Crystal	Symmetry	Case	Method	Remark	Result
ordered Zr1.5Ti0.5MoN3	P-1	-	MS-B86bl	-	DOS within ~0.4 eV of EF 0.393 states/eV per atom
ordered CdPtSi0.25Ge0.75	Pm	-	r2SCAN	-	volume per atom 18 Å³/atom
Rh2CuAl3	P2/m	-	r2SCAN+rVV10	-	volume per atom 13 Å³/atom
Sr2MnSi2O7	P-421m	neutral Si-on-Mn antisite, 48-atom cell, from the pure elements	HSE06	doubtful: it includes the strain energy of another functional's geometry	E_f 3.4 eV
Sc5Sb4S	I4/mmm	(100)-oriented surface, 6.0 Å film	PBEsol	-	work function φ 4.0 eV
Fr2RbScF6	Fm-3m	Ti replacing Sc (Ti_Sc), 1 in 4	HSE06	doubtful: it includes the strain energy of another functional's geometry	substitution energy 2.0 eV
TaNi3	Pm-3n	Nb replacing Ta (Nb_Ta), 1 in 8	HSE06	-	substitution energy 0.2 eV
ordered Ga0.25Al0.75P0.75Sb0.25	R3m	As replacing P (As_P), 16.7% As	HSE06	-	a-axis lattice constant 8.021 Å; length of lattice vector c 9.814 Å; avg. dopant–NN distance (4 neighbors) 2.463 Å; ΔV/V (per-atom volumes) 1.412 %
Ga2Al8P4SbAs5	C2	-	HSE06	-	E_mix (ref. GaAl4P2As3 and GaAl4P2Sb3, both Imm2) 8.955 meV per atom
Co6HfZr2Si6	I4/mmm	-	rVV10	-	DOS within ~0.4 eV of EF 0.599 states/eV per atom
La2InGe	Amm2	-	PBEsol	-	shear sound speed (polycrystalline) 2.014 km s⁻¹; Debye temperature ΘD from the average sound velocity 218.7 K
KIrS2	P-3m1	(11-20)-oriented surface, 3.7 Å film	optB88-vdW	-	theoretical direct band gap 0.450 eV
SiCo3Ge2	P6/mmm	-	MS-PBEl	doubtful	DOS within ~0.4 eV of EF 0.439 states/eV per atom
Ca2MnRe3O16	Cm	-	rVV10	-	enthalpy of formation -2.1 eV/atom
YCuSe2	P3m1	neutral Se vacancy defect (Vac_Se) (4-fold site), 36-atom cell	DD-RSH-CAM	-	theoretical widest DOS gap near the Fermi level EF 2.201 eV
Sc4TiN4	I4/m	(100)-oriented surface, 10.4 Å film	r2SCAN	-	work function φ 2.3 eV